Task: estimate the r²SCAN+rVV10 result for orthorhombic bismuth sulfide.
Answer: volumetric mass density 6.81 g cm⁻³, ΔE vs. competing phases -83 meV/atom and E<sub>coh</sub> per atom 3.32 eV per atom
Experiment gives Bi2S3 (Pnma) a density of 6.73 g/cm³ and a cohesive energy of 1393.7 kJ/mol, or 2.8889 eV per atom (298 K, enthalpy of atomisation at 298.15 K).

Q: What does r²SCAN+rVV10 give for HfTaSe (P4/nmm)?
A: The volumetric mass density is 12.21 g cm⁻³, the ΔE vs. competing phases is 44 meV/atom, the E<sub>coh</sub> per atom is 6.78 eV per atom and the density of states at the Fermi energy is 0.62 per eV per atom.

Q: What does r2SCAN give for monoclinic NbLu<sub>2</sub>LiO<sub>6</sub> (P2<sub>1</sub>/c, no. 14)?
A: The volumetric mass density is 7.84 g cm⁻³, the ΔE vs. competing phases is 51 meV/atom and the E<sub>coh</sub> per atom is 6.68 eV per atom.

Task: estimate the r2SCAN result for LiTiIn2 (P4/mmm).
Answer: volumetric mass density 6.35 g cm⁻³, E<sub>coh</sub> per atom 3.05 eV per atom and density of states at the Fermi energy 0.43 per eV per atom